Calculated properties

## clean Si(001)-2×1, strained by +3.0% in its plane, reaction Ge2H6(g) → GeH3* + GeH3* (dissociative adsorption; the two halves go to facing atoms of two dimer rows) at whichever two nearby dimer atoms give the lowest path (bare Si and bare Si), 2.51 nm² cell
RPBE//r2SCAN+rVV10 results
remark: r2SCAN+rVV10 missed its lab check on barriers; the path was followed in a higher electronic state
Ea from the adsorbed state: 0.66 eV
ETS − E(separated reactants): 0.72 eV
Ea,rev: 2.28 eV
overall activation energy, largest rise from any state to a later one: 0.72 eV

## methylated amorphous SiO2 (a model of SiOCH), with 2.8 Si-CH3 and 1.4 OH per nm², carrying the product of Ru(chd)(CO)3 → Ru(chd)(CO)2* + CO, reaction Ru(chd)(CO)2* + H2 → RuH(CO)2(chd·H)* (and then RuC8H10O2 leaves to the gas), 1.45 nm² cell
r2SCAN+rVV10 results
remark: not checked against measurements; one patch of a glass that a learned potential made; the slab may have a lower form
activation barrier relative to the adsorbed state: 0.39 eV
energy of the transition state with respect to the separated reactants: 0.31 eV
highest barrier measured from an on-path minimum: 0.67 eV
energy of the adsorbed products relative to the separated reactants: -0.60 eV
reaction energy to the fully separated products, referenced to the separated reactants: 0.08 eV
gaseous product desorption energy: 0.68 eV

## Si₀.₅Ge₀.₅(001)-(2×1):H, with the reaction site excluded from the H coverage, reaction SiH2Cl2(g) → SiH2Cl* + Cl* (dissociative adsorption) at the two atoms of one dimer (bare Si and bare Si), 2.46 nm² simulation cell
RPBE//r2SCAN+rVV10 results
remark: r2SCAN+rVV10 missed its lab check on barriers; one random arrangement of the alloy
Ea from the adsorbed state: 0.00 eV
ETS − E(separated reactants): 0.25 eV
Ea,rev: 1.84 eV
overall activation energy, largest rise from any state to a later one: 0.25 eV

## β-Si₃N₄ (0001) slab with 6.0 surface NH₂ and 6.0 surface NH per square nanometer, etch step (*N)2(*NH)Si(NH2) + HF(g) + NH3(g) → (*N)(*NH)SiF(NH2) + *NH + NH3(g) (HF breaking the Si-N back bond (to *N), with NH3 as the proton's relay), in-plane supercell area: 1.50 nm2
RPBE//r2SCAN+rVV10 results
remark: r2SCAN+rVV10 missed its lab check on barriers
Ea from the adsorbed state: 2.03 eV
ETS − E_separated reactants: 1.37 eV